Computed values

Task: estimate the DFT (r2SCAN) result for Hf3ZrRh4 (R-3m).
Answer: interband ε2 averaged over 800–2500 nm 51

Q: What does DFT (r2SCAN) give for Ni2Pt2Cu (Immm)?
A: The interband ε2 averaged over 800–2500 nm is 60.

Q: What does DFT (r2SCAN) give for Sc3RuGa2AlGe2 (Amm2)?
A: The interband ε2 averaged over 800–2500 nm is 20.

Q: What does DFT (r2SCAN) give for Y2CuGa (P4/mmm)?
A: The interband ε2 averaged over 800–2500 nm is 15.

Q: What does DFT (r2SCAN) give for HfTi4Ru (C2/m)?
A: The interband ε2 averaged over 800–2500 nm is 38.

Q: What does DFT (r2SCAN) give for RuSbP (P2_1/c)?
A: The interband ε2 averaged over 800–2500 nm is 29.

Task: estimate the DFT (r2SCAN) result for Li2BaIn2Sn2 (R-3m).
Answer: interband ε2 averaged over 800–2500 nm 17

Q: What does DFT (r2SCAN) give for Hf5NbRu6 (Immm)?
A: The interband ε2 averaged over 800–2500 nm is 30.

Task: estimate the DFT (r2SCAN) result for Y3Rh2Ge3 (Cmcm).
Answer: interband ε2 averaged over 800–2500 nm 27

Q: What does DFT (r2SCAN) give for Ag9In2Bi (P4/mmm)?
A: The interband ε2 averaged over 800–2500 nm is 43.

Task: estimate the DFT (r2SCAN) result for Rh5Zn2GaB2 (P4/mbm).
Answer: interband ε2 averaged over 800–2500 nm 30

Task: estimate the DFT (r2SCAN) result for Zr2Zn3Al3 (Pmmm).
Answer: interband ε2 averaged over 800–2500 nm 13